Computed values

B3LYP-D4/C-PCM with no outer waters predicts that C4H3O4⁻ in water (singlet, protonated at carboxyl O; ligand, in any protonation state: maleate) has a highest normal-mode frequency (harmonic) of 3705 cm⁻¹.
B3LYP-D4/C-PCM with no outer waters gives [VO(OH)3](aq) (singlet tetrahedral complex) a highest normal-mode frequency (harmonic) of 3763 cm⁻¹.
B3LYP-D4/C-PCM with no outer waters gives [Sb(OH)(H2O)4]²⁺ dissolved in water (distorted square-pyramidal geometry, singlet state) a highest normal-mode frequency (harmonic) of 3790 cm⁻¹.
B3LYP-D4/C-PCM with no outer waters predicts that [SiO2(C2H5O2)(OH)]2− in water (tetrahedral, singlet, ligand bound by 1 alcohol O, protonated at alcohol O; ligand, in any protonation state: ethylene glycol) has a highest normal-mode frequency (harmonic) of 3820 cm⁻¹.